Calculated properties

- MoPtNi2 (I-4m2): HSE06 hybrid DFT (remark: doubtful: it includes the strain energy of another functional's geometry) heat of formation -0.1 eV per atom